With r2SCAN+rVV10, we obtain for (NO)F·3HF (space group Cc) a calculated band gap of 4.01 eV. Calculations on GaAl2C (space group P-3m1) with DFT-r2SCAN yield a compression modulus of 103 GPa. Calculations on MnAl3Sb3Se (space group R3m) with DFT-HSE06 yield a calculated band gap of 1.68 eV. Calculations on ZnGa2GeN4 (space group Cmc2_1) with DFT-r2SCAN yield a magnetization M of 0.00 μ_B/atom. With r2SCAN+U, we obtain for RbCrVO3F3 (space group Pnma) a heat of formation of -2.74 eV/atom. With DFT-HSE06, we obtain for PtGeS (space group Pca2_1) (temperature: 300) a lattice thermal conductivity along the c axis at 300 K (BTE, HSE06) of 31.31 W/m·K. Calculations on ZrTiTe3 (space group R-3) with DFT-r2SCAN (remark: the magnetic order is undecided) yield a largest local moment of 1.04 μ_B, a μ_0M of 0.00 T and an abs(P(E_F)) of 0.00 %. Calculations on GeW2O6 (space group P2_1/c) with r2SCAN+U yield a shear modulus of 109 GPa and an E-modulus of 285 GPa.